DFT results

With SevenNet-l3i5 (machine-learned potential), we obtain for a (0 1 0) slab of Hf$_4$CN (space group Cmmm, no. 65) (thickness t = 15.1 Å) a surface formation energy of 1.15 J/m².

With PBE, we obtain for BaSrHfTiO6 (space group I-4) a maximum phonon frequency at Γ (simulation cell) of 780.4 1/cm.

With r²SCAN, we obtain for a neutral Sn vacancy (site 2 of 2) in PbSn4Te5 (space group I4/mmm) (30-atom cell, from the pure elements) a defect formation enthalpy ΔH$_f$ of 1.08 eV.

Calculations on In substituting for Fe in calcite-type FeBO3 (space group R-3c) (1 in 8) with PBEsol yield a total spin magnetic moment of the cell of 4.998 μB and a maximum local spin moment of 3.901 μB.

Calculations on a (0001) slab of ilmenite-type LN (space group R-3, no. 148) (thickness t = 4.6 Å) with vdW-DF yield a theoretical bandgap of 4.08 eV. When bulk LiNbO3 (R3c) is measured, the optical gap is 3.78 eV (single crystal, indirect, non-reduced crystal, optical absorption).

With PBEsol, we obtain for a cobalt-for-iridium substitution (Co$_\text{Ir}$) (site 1 of 2) in HfTiIr$_2$Si$_4$ (space group Pm, no. 6) (substitution level 1/8) a substitution energy of 0.62 eV.

With PBEsol, we obtain for a tin-for-gallium substitution (Sn$_\text{Ga}$) in Ag$_2$GaAlO$_4$ (space group P-3m1, no. 164) (substitution level 1/4) a unit-cell parameter a of 2.962 Å, a lattice constant c of 12.48 Å, a mean dopant-site bond length (CN = 6) of 2.065 Å and a change in cell volume per atom of 3.690 %.

With PBE, we obtain for a gallium-for-tin substitution (Ga$_\text{Sn}$) in SnSi$_3$Ge$_4$ (space group P3m1, no. 156) (substitution level 1/4) a unit-cell parameter a of 4.024 Å, a lattice constant c of 13.39 Å, a mean dopant-site bond length (CN = 4) of 2.457 Å and a change in cell volume per atom of -1.626 %.